Calculated properties

Task: estimate the optB88-vdW//rev-vdW-DF2 result for CH3CH2I(ad) → CH2CH2I(ad) + H(ad) on Cp/Rh(111) (Cp precoverage 1.9 × 10¹⁴ cm⁻²) (slab cell with a surface area of 1.57 nm²) (remark: the same calculation in rev-vdW-DF2 missed its lab check on clean surfaces' barriers; only an estimate, as no saddle converged; further bonds break past the saddle).
Answer: activation barrier from the adsorbed reactant 0.88 eV

Task: estimate the optB88-vdW//rev-vdW-DF2 result for the reaction Ru(CH2CHCH2)2(cod)* → Ru(CH2CHCH2)(CH2CCH2)(cod)* + H* on Ru(0001) precovered with 7.5 O per nm² (1.59 nm² cell, cod: 1,5-cyclooctadiene) (remark: the same calculation in rev-vdW-DF2 missed its lab check on clean surfaces' barriers).
Answer: activation barrier from the adsorbed reactant 1.12 eV